Calculated properties

Calculations on dissociative electron ionisation of an isolated InClI2 molecule into InClI⁺, atomic iodine and 2 outgoing electrons with B2GP-PLYP-D3(BJ)//ωB97X-D3(BJ) (remark: not checked against measurements) yield a 0 K thermochemical threshold energy of 10.29 eV.
With B2GP-PLYP-D3(BJ)//ωB97X-D3(BJ), we obtain for dissociative electron ionisation of an isolated HfHCl molecule into HfH⁺, atomic chlorine and 2 outgoing electrons (remark: not checked against measurements) a 0 K thermochemical threshold energy of 11.96 eV.
Calculations on the gas-phase dissociative ionization e⁻ + BO(OH) → BO⁺ + OH + 2 e⁻ with CCSD(T)//ωB97X-D3(BJ) (remark: not checked against measurements) yield a 0 K thermochemical threshold energy of 19.08 eV.
Calculations on the gas-phase dissociative ionization e⁻ + Mo(NtBu)F2 → Mo(NtBu)F⁺ + F + 2 e⁻ with ωB97M-V//ωB97X-D3(BJ) (remark: not checked against measurements) yield a 0 K thermochemical threshold energy of 12.83 eV.
With PBE0-D3(BJ)//ωB97X-D3(BJ), we obtain for the gas-phase ion-pair formation e⁻ + ZnMe(NC4H8) → ZnMe⁻ + NC4H8⁺ (rearranged) + e⁻ (ligand: pyrrolidino) (remark: not checked against measurements) a 0 K thermochemical threshold energy of 7.30 eV.
Calculations on the gas-phase dissociative electron attachment e⁻ + PO(OMe)2 → P(OMe)2⁻ + O with B2GP-PLYP-D3(BJ)//ωB97X-D3(BJ) (remark: not checked against measurements) yield a 0 K thermochemical threshold energy of 4.86 eV.
With ωB97M-V//ωB97X-D3(BJ), we obtain for the dissociative (e,2e) reaction of gas-phase NH2Cl leading to neutral NHCl and the H⁺ ion (remark: not checked against measurements) a 0 K thermochemical threshold energy of 17.33 eV.
With B2GP-PLYP-D3(BJ)//ωB97X-D3(BJ), we obtain for gas-phase negative ion formation via e⁻ + IrH(CO)2 → Ir(CO)2⁻ + H (remark: not checked against measurements) a 0 K thermochemical threshold energy of 0.39 eV.
With CCSD(T)//ωB97X-D3(BJ), we obtain for the gas-phase dissociative electron attachment e⁻ + SiH2(SMe) → SiH2⁻ + SMe (remark: not checked against measurements) a 0 K thermochemical threshold energy of 1.62 eV.
Calculations on the gas-phase dissociative electron attachment e⁻ + Ru(Me-amd)2(CO)2 → Ru(Me-amd)2(CO)⁻ (rearranged) + CO (Me-amd: N,N'-dimethylacetamidinato) with r2SCAN-D4//ωB97X-D3(BJ) (remark: not checked against measurements) yield a 0 K thermochemical threshold energy of 1.17 eV.
With B2GP-PLYP-D3(BJ)//ωB97X-D3(BJ), we obtain for the gas-phase dissociative ionization e⁻ + HfCl(OMe)2 → Hf(OMe)2⁺ + Cl + 2 e⁻ (remark: not checked against measurements) a 0 K thermochemical threshold energy of 11.23 eV.
With CCSD(T)//ωB97X-D3(BJ), we obtain for the gas-phase dissociative ionization e⁻ + Zr(OH)4 → Zr(OH)3⁺ + OH + 2 e⁻ (remark: not checked against measurements) a 0 K thermochemical threshold energy of 11.81 eV.